Computed values

Formula	Space group	System	Theory	Calculated band gap [eV]	measured
zinc-blende Si$_{0.5}$Ge$_{0.5}$	F$\bar{4}$3m, No. 216	-	B3LYP	1.79	Si0.5Ge0.5 (alloy, amorphous): optical gap = 1.43 eV (film, hydrogenated a-Si,Ge:H, about 50 at.% Ge, magnetron sputtered, Tauc plot)
ordered MnSe$_{0.75}$Te$_{0.25}$	-	2D form	DFT-PBEsol	0.00	-
orthorhombic Sc$_{2}$InAlN$_{4}$	Pmmm, No. 47	P = 20 GPa	GW (G0W0 from PBE)	1.78	-
rhombohedral CdZnSeTe	R3m, No. 160	-	HSE06+D3(BJ)-ATM	1.54	-
β-silicon nitride	-	-	HSE06@PBE	5.71	Si3N4 (amorphous): band gap = 4.8 eV (photoelectron spectroscopy)
orthorhombic Ga$_{3}$AlSb$_{2}$As$_{2}$	Pmm2, No. 25	-	r²SCAN+rVV10	0.56	-
orthorhombic LaTiNO$_{2}$	I2$_{1}$2$_{1}$2$_{1}$, No. 24	-	DFT (r2SCAN)	1.62	-
tetragonal LuBiAl$_{2}$O$_{6}$	P4/mmm, No. 123	-	hybrid DFT (HSE06)	3.98	-
tetragonal HfWO$_{4}$	P4/mmm, No. 123	-1.5% axial strain in the [001] direction	DFT-PBEsol	0.00	-
rhombohedral Cu$_{2}$TiWO$_{6}$	R3, No. 146	P = 6 GPa	PW91	0.99	-
tetragonal HfVO$_{4}$	P$\bar{4}$m2, No. 115	-	mBJ	0.76	-
rhombohedral Li$_{2}$BiNbO$_{6}$	R3, No. 146	-	GW (G0W0 from PBEsol)	2.38	-
Sb2Se2Te	R-3m	-2% biaxial strain in the (0001) plane	hybrid DFT (HSE06)	0.42	-
tetragonal NiCu$_{2}$Zn	P4/mmm, No. 123	-1.6% isotropic strain within the (001) plane	DFT-PBEsol	0.00	-
hexagonal HfMo$_{3}$S$_{8}$	P$\bar{6}$m2, No. 187	-	DFT (LDA)	0.00	-
monoclinic Nb$_{2}$VRe	P2/m, No. 10	-	DFT (r2SCAN)	0.00	-